Computed values

Compound	Symmetry	Case	Method	Remark	Result
Ge(111) with a monolayer of H (one on each outermost Ge atom)	-	etch step (*Ge)SiI3 → *GeI + SiI2(g) (SiI2 leaving), simulation cell of 1.25 nm²	HSE06-D3(BJ)//r2SCAN+rVV10 with a ωB97M-V cluster correction	r2SCAN+rVV10 missed its lab check on desorption	reaction energy to separated products 1.80 eV; desorption energy of the gas-phase product 0.77 eV
(101)-oriented alpha-cristobalite SiO2 with 4.9 Q3 Si-OH surface sites per nm²	-	gain peak (mostly the O-H stretch of hydrogen-bonded OH bonded to Si) in the infrared difference spectrum (after less before, reacting groups only, field normal to the surface, 20 cm-1 line width) of the step O-HfCl3* + H2S → O-HfCl2(SH)* + HCl (earlier: HfCl4 binds at O-H and loses Cl as HCl), in-plane cell area of 1.6 nm²	r2SCAN+rVV10	such values missed their lab check in r2SCAN+rVV10; the product may have lower forms	harmonic normal-mode frequency 3396 cm^-1
an extra Ta atom in amorphous Zr41Si11N48	-	relaxed from the largest voids, mean over sites	r2SCAN	this method missed its lab check; a learned potential made the glass; other atoms move most in some hops; some hops don't start from their lowest state; the glass settled further at some sites; single hops understate the barrier to diffusion	activation energy of the lowest-barrier elementary jump 1.33 eV; insertion energy at the transition state of the easiest hop, with respect to bulk Ta 1.88 eV
thermal ALD of Ni on Ni(111) from Ni(EtCp)2, then chd	-	doses: 10 Pa for 2 s then 100 Pa for 10 s, with 5 s purges, chd: 1,3-cyclohexadiene	a mean-field microkinetic model on rev-vdW-DF2 (worse than guessing on published processes)	this model missed its lab check; the model has no sink for the precursor's carbon, so any that stays limits growth; no sign that the precursor is stable; rests on which adsorbates are assumed to crowd each other; the precursor may go on decomposing, so the real window may end far lower; the film may be impure	ALD window upper limit (scan range 50–400 °C) 75 °C
bare (111)-oriented iridium surface	-	surface Ir atom (bonded to 9 Ir, and to C of the adsorbate; 0.2 Å above the adsorbate-free surface's top heavy atom) beside reacted Co(CO)3(NO) (split into C2CoNO3 (on Ir) and CO (on Ir)), 0.98 nm⁻² coverage	PBEsol ΔSCF on r2SCAN+rVV10 geometries	its lab check passed, but had no case like this; other products may be lower	BE(Ir 4f7/2) relative to the Fermi edge with single-line experimental calibration 61.07 eV; Ir 4f7/2 relative binding energy (substrate line set to zero) 0.26 eV
Pca2₁ HfO2 with Mg on 3.12% and Nb on 6.25% of the cation sites	-	cell and ions relaxed to zero stress, single Hf29Nb2MgO64 SQS cell	LDA	not checked against measurements	Hill-averaged bulk modulus 231 GPa; GH 117 GPa
hexagonal La2O3	P-3m1	C_O center, spin-polarized, total moment 1 μB at charge state +5 and 0 μB at charge state +4, not the lowest-energy structure but a metastable one at charge state +5	HSE06	it has rearranged away from the named sites; one charge is never the lowest (negative U); an unsure charge correction; from an extrapolated curve; such barriers missed their lab check, and real ones can be far lower	electron capture barrier Eb (classical, CCD, initial charge state q = +5) 1.41 eV; Marcus electron-capture barrier, q = +5 1.77 eV
a-GeS2	-	reaction S-S + NH3 → S-NH2 + H-S of one molecule with one S-S bond, at one 2.06 Å bond picked as typical, with the attacked S bonded to 1 S and 1 Ge, and the leaving S to 1 S and 1 Ge at an angle of 94° to the bond, in the product	r2SCAN+rVV10	a learned potential made the glass	distance of the leaving S from the S under attack 3.18 Å; distance between the attacked S and the N of the molecule 1.71 Å; distance d(N–H) between the molecule's N and the H being transferred 4.21 Å; S(leaving)–H(transferred) distance 1.35 Å
gas-phase abstraction Cu(acac)2 + O → Cu(CH3C(O)CHC(CH2)O)(acac) + OH	-	acac: acetylacetonate	r2SCAN-D4//ωB97X-D3(BJ)	the same calculation in ωB97M-V missed its lab check on activation energies	ΔH‡(298 K) from separated reactants on the quartet surface -26.1 kJ/mol
wurtzite GaN	-	Sn_Ga-Mn_Ga pair, total magnetic moment 3 μB for q = +2 and 4 μB for q = +1	r2SCAN + one-dimensional multiphonon theory with HSE06 coupling	the pair isn't bound at some charges; from an extrapolated curve; other routes probably dominate; such values missed their lab check badly, and real capture can be far faster	electron capture cross-section σn at room temperature via direct multiphonon emission, defect charge q = +2 before capture 2.1e-22 cm²
zinc-blende SiGe	F-43m	interstitial F next to interstitial O, an ordered alloy, charge +1, Cs symmetry, local vibrational mode: the highest of 5, mainly a stretch of Si-O	HSE06 at r2SCAN's lattice	-	harmonic wavenumber for a supercell of 64 lattice sites with single-k-point sampling 985 cm^-1
x = 1.75 composition of a-SiOₓ modeled by Si40O70	-	one NH3 molecule, most favorable site in one cell, center to nearest glass atom 2.69 Å before insertion, shortest contact after insertion 2.46 Å for N–Si, no thermal motion	r2SCAN+rVV10	the glass is a bond-switching model	harmonic wavenumber ν̃ of the highest-frequency guest mode in a rigid glass matrix 3550 cm^-1; 2nd highest harmonic eigenfrequency of the guest with the glass immobilised 3530 cm^-1; 3rd highest harmonic frequency of the guest (host atoms fixed) 3410 cm^-1; ω_harm of the guest (4th highest mode, fixed host) 1640 cm^-1; ω_harm of the guest (5th highest mode, fixed host) 1630 cm^-1; ω_harm of the guest (6th highest mode, fixed host) 1160 cm^-1
diamond cubic Si	Fd-3m	S_Si-S_Si pair, charge +1, spin 1/2, about D3d symmetry, nucleus: Si with 4 Si at 2.35 to 2.37 Å, 5.91 Å from the atom with the most spin, mean of 12 alike	HSE06	probably depends on the cell's size; sensitive to the k-mesh	∫(ρ↑ − ρ↓) dV over the atom's Voronoi cell 0.006 electrons; Ns↑ − Ns↓ in the atom's PAW sphere 0.001 electrons; atomic p spin population ρp (PAW sphere) 0.001 electrons
α-Al2O3	R-3c	Cl_O-C_Al pair, q = +1, point group C1	PBEsol at r2SCAN's lattice	-	minimum C-O bond distance at the defect site 1.360 Å
InGaZnO4 in a low-density amorphous state at 5.53 g/cm³	-	Zn atom (neighbours O at 1.93, 2.02, 2.02 and 2.27 Å; H at 1.88 Å; nearest metal Zn at 2.96 Å; 1.88 Å from the defect) at an O vacancy with one H 2.3 Å away (charge 0; as H on metal; the missing O was bonded to 1 Ga and 2 Zn; the metals nearest to the vacant site are Ga at 1.6 Å, Zn at 2.0 Å, Zn at 2.7 Å, Ga at 3.0 Å and Ga at 3.7 Å)	HSE06 on r2SCAN geometries	not checked against measurements; a learned potential made the glass; the structure isn't a minimum in HSE06; it may ionize in a larger cell; the isotropic part lacks core polarization; this form is never the stable one in HSE06	isotropic value of the ⁶⁷Zn hyperfine A tensor 17.9 MHz; ⁶⁷Zn hyperfine principal value (smallest in magnitude) 14.2 MHz; intermediate-magnitude principal component of the zinc-67 hyperfine interaction 16.2 MHz; principal ⁶⁷Zn hyperfine coupling constant of largest magnitude 23.3 MHz
H-covered AlN(0001)	-	reaction N2H4(g) + H* → N2H3* + H2(g) (exchange with a surface group; the molecule's H atom bonds to the surface group's H atom, and the rest of the molecule stays on the surface) at a surface Al atom, H on three top atoms in four, 1.00 nm² cell	HSE06-D3(BJ)//r2SCAN+rVV10	not checked against measurements; includes a rearrangement of the surface	adsorption energy E_ads of the reactant (negative = exothermic) -3.46 eV
reaction HI* → H* + I* on Ru(0001) precovered with 1.9 chd per nm²	-	1.59 nm² cell, chd: 1,3-cyclohexadiene	harmonic transition-state theory on RPBE//rev-vdW-DF2	the saddle is mainly another motion than the bond's breaking	common logarithm of the rate constant of the back reaction in s⁻¹ per site, at 300 °C and unit coverages -6.7
Ga at an Zr site in a-ZrB2	-	averaged over the different sites	r2SCAN	not checked against measurements; a learned potential made the glass; only 2 sites gave a value; sites were chosen for an easy hop of the host's atom	migration barrier into a neighboring Zr vacancy 0.35 eV
hydroxylated monoclinic ZrO2(001), with 7.5 bridging OH per nm²	-	surface Zr atom (bonded to 6 O, and to O of the adsorbate; 1.1 Å below the adsorbate-free surface's top heavy atom) beside reacted acetic acid (split into C2H3O2 (on Zr) and H (on O)), coverage 0.93 per nm²	r2SCAN ΔSCF on r2SCAN+rVV10 geometries	its lab check passed, but had no case like this; its calibration, in a metal, may not carry over; other products may be lower; less sure for a transition metal in a compound	BE(Zr 3d5/2) relative to E_vac of the surface prior to adsorption (single-line experimental calibration) 186.96 eV
monoclinic HfO2	-	Y_Hf-C_O pair, charge +2, spin 1/2, on the O site with 3 Hf at a mean 2.08 Å, about C1 symmetry, nucleus: Hf with 7 O at 2.09 to 2.20 Å, 2.92 Å from the atom with the most spin	DD-PBE0 on HSE06 geometries	the isotropic part lacks core polarization	isotropic component of the ¹⁷⁷Hf hyperfine tensor 20.4 MHz; dipolar ¹⁷⁷Hf hyperfine coupling constant T (A∥ = a_iso + 2T) 2.17 MHz
the reaction Al(hfac)Cl* → AlCl* + hfac* on Al/Cu-terminated θ-CuAl2(101)	-	hfac: hexafluoroacetylacetonate	harmonic transition-state theory on optB88-vdW//rev-vdW-DF2	the same calculation in rev-vdW-DF2 missed its lab check on barriers; the saddle has no imaginary mode on a rigid slab	log10(kf/s⁻¹) at 200 °C -2.3; log10(kf/s⁻¹) at 300 °C 0.5; log10(kf/s⁻¹) at 400 °C 2.4
a-Si4O5N2	-	reaction Si-N + HBr → Si-Br + H-N of one molecule with one Si-N bond, at one 1.75 Å Si–N bond selected for a low-energy product, attacked Si coordinated by 2 O and 2 N, leaving N by 3 Si at 88° and 137° to that bond	r2SCAN+rVV10	this method missed its lab check on reaction energies; a learned potential made the glass	ΔEr with respect to the isolated gas molecule and the empty glass host (exothermic if < 0) -1.57 eV
SiC	F-43m	Al_Si at the perfect screw dislocation, Burgers vector 1/2⟨110⟩, line along ⟨110⟩, core structure: glide set, reconstructed with a double period, one defect per 12.3 Å of line	r2SCAN	this method missed its lab check in Si	binding energy to the dislocation in charge state -1 (positive = attractive) 0.55 eV
a-Ru60W15C25	-	prepared by the melt-quenching technique	r2SCAN on PBEsol geometries	some light atoms bonded to each other; a learned potential made the glass	N(EF) 0.68 states/(eV atom)
a-InGaO (In:Ga = 1:2)	-	O atom (bonded to 3 Ga at 1.87 Å), non-defective cell, melt-quench realization 7	LAK on r2SCAN geometries	such values missed their lab check; a learned potential made the glass	C_Q(¹⁷O) 5.96 MHz
H interstitial near the interface of pseudomorphic Al0.25Ga0.75As with GaAs(001)	-	5.6 Å into the Al0.25Ga0.75As from interface 1, bonded to 1 As + 1 Ga at charge +1, bonded to 1 Al at charge -1, Fermi level at the VBM of GaAs, against H2 molecules	r2SCAN	one site in one model; its depth differs with its charge; not checked against measurements	defect formation energy in charge state -1 1.91 eV
HfSiO4	I41/amd	P on Si's site, charge -1, atom: Si with 4 O at 1.67 to 1.71 Å and 1 P at 2.31 Å, 2.3 Å from the defect	r2SCAN	-	ground-state Bader charge of Si 3.14 e; change in Si Bader charge relative to the perfect crystal -0.05 e
a-GaZnO (Ga:Zn = 1:2)	-	O atom (neighbours Zn at 1.94 Å (which has 4 O), Ga at 1.95 Å (4 O), Zn at 1.99 Å (4 O), Zn at 2.06 Å (5 O); 3.65 Å from the defect) at interstitial H (charge -1; as H on metal; nearest metals Zn at 1.7 Å, Ga at 1.7 Å, Ga at 2.7 Å, Zn at 2.8 Å and Zn at 3.1 Å)	HSE06 on r2SCAN geometries	such values missed their lab check; a learned potential made the glass; usually not the lowest form at this charge	C_Q(¹⁷O) 2.33 MHz; electric-field-gradient (EFG) asymmetry η 0.52
hydrolytic cleavage of the Si–O bond in aqueous Si(OH)3-OH	-	associative pathway in pure water, 6 extra explicit H2O	ωB97M-V/C-PCM//B3LYP-D4	this method missed its lab check; the change with temperature is unreliable	per-bond log10 TST rate (rate in s⁻¹) in water alone at T = 80 °C -1.7; per-bond log10 TST rate (rate in s⁻¹) in water alone at T = 160 °C -1.0
SiH3Cl* → SiH2Cl* + H* over Ni-terminated δ-Ni2Si(100) (axes b < a < c) in the presence of 5.7 Cl per nm²	-	in-plane cell area 1.05 nm²	harmonic transition-state theory on RPBE//rev-vdW-DF2	the layer rearranges into a higher form than its reference, and a lower one may exist; the barrier may be too high, as the path starts above the reactants' lowest state	log10(kf/s⁻¹) at 200 °C 7.8; log10(kf/s⁻¹) at 300 °C 8.7; log10(kf/s⁻¹) at 400 °C 9.4
Ta2N	P-31m	S_i center, preferred site, S chemical potential from S2(g)	PBEsol on rescaled r2SCAN geometries	not checked against measurements; the lowest interstitial has a host atom off its site, which may take a high barrier to reach; in the undisturbed crystal it would dissolve less, bind to vacancies more strongly and perhaps move faster	heat of solution without zero-point correction 1.73 eV; solution energy E_sol with r²SCAN ZPE 1.79 eV
zinc-blende GaP	F-43m	N on P's site next to S on P's site, charge +1, Cs symmetry, local vibrational mode: the 3rd highest of 3	r2SCAN	-	fraction of the mode's kinetic energy localized on the defect's N atom 0.90; angular deviation from ⟨111⟩ of the motion of the nitrogen atom in the defect 3 degrees